With HISS, we obtain for the (111) surface of PdSr₂Ba₆ (space group Fm3̄m) (slab thickness = 7.2 Å) a workfunction of 2.24 eV.
With HSE06, we obtain for the (110) surface of Sc2RhZn (space group Fm-3m) (9.2 Å film) a workfunction of 3.62 eV.
Calculations on a (110) film of Ir2Co (about 9 Å thick ({100} on the underlying cubic axes), with Rh for the outermost Co) with r²SCAN (remark: doubtful) yield a workfunction of 5.34 eV.
Calculations on the (101̄0) surface of AuYSi (space group P6̄2m) (slab thickness = 12.0 Å) with r²SCAN+rVV10+SOC yield a workfunction of 2.98 eV.